DFT results

* Nb₇LaO₁₂ in P2₁/c: r2SCAN phonon mean free path at 50% cumulative lattice thermal conductivity at 300 K (BTE, r2SCAN) 43.0 nm, τ_4ph⁻¹/τ_tot⁻¹ for heat-carrying modes (r2SCAN-BTE, T = 300 K) 4.6 %
* V₂SiO₅ in I4₁/amd: r2SCAN phonon mean free path at 50% cumulative lattice thermal conductivity at 300 K (BTE, r2SCAN) 11.9 nm, τ_4ph⁻¹/τ_tot⁻¹ for heat-carrying modes (r2SCAN-BTE, T = 300 K) 6.9 %
* MoF₃ in R3̄c: r2SCAN phonon mean free path at 50% cumulative lattice thermal conductivity at 300 K (BTE, r2SCAN) 17.3 nm, τ_4ph⁻¹/τ_tot⁻¹ for heat-carrying modes (r2SCAN-BTE, T = 300 K) 11.0 %
* Bi₂AlGa in R3m: r2SCAN+rVV10 phonon mean free path at 50% cumulative lattice thermal conductivity at 300 K (BTE, r2SCAN) 501.3 nm, τ_4ph⁻¹/τ_tot⁻¹ for heat-carrying modes (r2SCAN-BTE, T = 300 K) 30.6 %
* TiNiF₆ in R3̄: r2SCAN phonon mean free path at 50% cumulative lattice thermal conductivity at 300 K (BTE, r2SCAN) 14.7 nm, τ_4ph⁻¹/τ_tot⁻¹ for heat-carrying modes (r2SCAN-BTE, T = 300 K) 13.0 %
* MnMgTe₂ in P4̄m2: r2SCAN phonon mean free path at 50% cumulative lattice thermal conductivity at 300 K (BTE, r2SCAN) 274.9 nm, τ_4ph⁻¹/τ_tot⁻¹ for heat-carrying modes (r2SCAN-BTE, T = 300 K) 27.4 %
* Mo3N2 in R-3m: r2SCAN phonon mean free path at 50% cumulative lattice thermal conductivity at 300 K (BTE, r2SCAN) 40.0 nm, τ_4ph⁻¹/τ_tot⁻¹ for heat-carrying modes (r2SCAN-BTE, T = 300 K) 15.3 %
* CrZnLa₃S₇ in P6₃: r2SCAN phonon mean free path at 50% cumulative lattice thermal conductivity at 300 K (BTE, r2SCAN) 46.1 nm, τ_4ph⁻¹/τ_tot⁻¹ for heat-carrying modes (r2SCAN-BTE, T = 300 K) 4.3 %
* RuZnO₄ in P2/c: r2SCAN phonon mean free path at 50% cumulative lattice thermal conductivity at 300 K (BTE, r2SCAN) 17.1 nm, τ_4ph⁻¹/τ_tot⁻¹ for heat-carrying modes (r2SCAN-BTE, T = 300 K) 6.7 %
* Bi3InS6 in R3m: r2SCAN+rVV10 phonon mean free path at 50% cumulative lattice thermal conductivity at 300 K (BTE, r2SCAN) 18.6 nm, isotopically pure average lattice thermal conductivity at 300 K (r2SCAN, BTE) 1.45 W/m-K, τ_4ph⁻¹/τ_tot⁻¹ for heat-carrying modes (r2SCAN-BTE, T = 300 K) 13.9 %, highest principal lattice thermal conductivity (LTC) at 300 K from an r2SCAN phonon BTE calculation 1.91 W/m-K
* BaTi5O11 in P21/c: r2SCAN phonon mean free path at 50% cumulative lattice thermal conductivity at 300 K (BTE, r2SCAN) 19.8 nm, τ_4ph⁻¹/τ_tot⁻¹ for heat-carrying modes (r2SCAN-BTE, T = 300 K) 9.3 %
* NbCrBa₂O₆ in P6₃/mmc: r2SCAN phonon mean free path at 50% cumulative lattice thermal conductivity at 300 K (BTE, r2SCAN) 80.1 nm, τ_4ph⁻¹/τ_tot⁻¹ for heat-carrying modes (r2SCAN-BTE, T = 300 K) 4.7 %